Calculated properties

Crystal, Symmetry, Functional, Theoretical band gap [eV]
SnTiB₂O₃N₂, #149, HSE06, 3.3
NaGaSiO4, R3, HSE06, 5.9
molybdenum dioxide (MoO₂), #62, HSE06, 0.9
SnZn₁₅Cd₈Mg₈Te₃₂, #81, HSEsol, 1.2